Calculated properties

ZnF2(110) with one added ZnF2 unit, ligand transfer F* + SiCl4 → Cl* + SiFCl3, which hands Cl to the added Zn atom (originally bonded to 5 F), 1.65 nm² cell; r2SCAN+rVV10 (remark: the product has a lower form); new Cl–Zn bond length in the product 2.09 Å